Within rMS-RPBEl, Al₅NbTi₆ [Cmmm, #65] ((010) in-plane biaxial strain of +0.8%) is found to have a N(E) within ~0.4 eV of EF of 0.816 states/eV per atom.

Within r2SCAN+SOC, Bi₂TiHf₃As₂ [P3̄m1, #164] (P3̄m1 ordered phase, 0% dissimilar pairs) is found to have a N(E) within ~0.4 eV of EF of 0.340 states/eV per atom.

Within DFT (PBEsol), Al₂Ga₄N₃AsP₂ [R3, #146] ((0001) in-plane biaxial strain of +2.4%) is found to have a N(E) within ~0.4 eV of EF of 0.084 states/eV per atom, a strain energy of 12.23 meV per atom and a ⟨σ∥⟩ (tension positive) of 5.065 GPa.

SnHf₃Se₇Te [P3m1, #156] was studied in rev-vdW-DF2, where its N(E) within ~0.4 eV of EF equals 0.224 states/eV per atom.

Within HISS, Pt₉Zr₂Mg [P4/mmm, #123] is found to have a N(E) within ~0.4 eV of EF of 0.396 states/eV per atom.

Within optPBE-vdW, CoPt2 [I41/amd] (no spin) is found to have a N(E) within ~0.4 eV of EF of 2.008 states/eV per atom.

Within optB88-vdW, Fe₂TeS₆ [P4₂/mnm, #136] is found to have a N(E) within ~0.4 eV of EF of 0.688 states/eV per atom, a spin polarisation in the vicinity of the Fermi level of -16.91 % and a largest local magnetic moment (spin contribution) of 1.841 μ_B.

InAuSr [Pnma, #62] ((001) in-plane biaxial strain of +0.75%) was studied in MS-PBEl, where its N(E) within ~0.4 eV of EF equals 0.486 states/eV per atom.

Within HSE06 hybrid DFT, ZnAgTe₂ [Fdd2, #43] is found to have a N(E) within ~0.4 eV of EF of 0.492 states/eV per atom.

V₂SSe₃ [Pmm2, #25] (constrained to the Mo₂SSe₃ lattice) was studied in rVV10, where its N(E) within ~0.4 eV of EF equals 0.399 states/eV per atom, its spin polarisation in the vicinity of the Fermi level equals -23.10 % and its largest local magnetic moment (spin contribution) equals 0.927 μ_B.

Ag₂Sb₂MnTe₆ [C2/m, #12] was studied in DFT-LDA, where its N(E) within ~0.4 eV of EF equals 0.432 states/eV per atom, its spin polarisation in the vicinity of the Fermi level equals 31.49 % and its largest local magnetic moment (spin contribution) equals 3.577 μ_B.

Within OFR2, Al₄NiCo₅Ti₂ [I4/mmm, #139] (+1.5% strain along [001], no Poisson relaxation) is found to have a N(E) within ~0.4 eV of EF of 0.709 states/eV per atom.

Within HSE06 hybrid DFT, Ta3Cr7FeAl [P3m1] is found to have a N(E) within ~0.4 eV of EF of 0.583 states/eV per atom.

AlFe₁₄Ge [Cmmm, #65] was studied in WC, where its N(E) within ~0.4 eV of EF equals 1.014 states/eV per atom, its spin polarisation in the vicinity of the Fermi level equals 9.31 % and its largest local magnetic moment (spin contribution) equals 2.189 μ_B.

VNbN₂ [Fdd2, #43] was studied in vdW-DF, where its N(E) within ~0.4 eV of EF equals 0.236 states/eV per atom and its configurational energy (Imm2 ordering taken as zero) equals 6.766 meV per atom.

Within DFT (PBEsol), FeSi₅ [I4/mcm, #140] (under biaxial strain of -3% in the (001) plane, other dimensions fixed) is found to have a N(E) within ~0.4 eV of EF of 0.471 states/eV per atom, a strain energy of 28.09 meV per atom and a ⟨σ∥⟩ (tension positive) of -12.57 GPa.